[optB86b-vdW] YScIn2N4 (P4/mmm), under biaxial strain of +3.6% in the (001) plane: atomic volume = 13.6 Å³ per atom
[rev-vdW-DF2] WSTe (R3m), external pressure of 4.5 GPa: atomic volume = 19.9 Å³ per atom
[PET-OMat-S (machine-learned potential)] Si5GeSn4 (I-4m2): atomic volume = 26.7 Å³ per atom
[TM] Sr3PbSe4 (P4/mmm): atomic volume = 30.0 Å³ per atom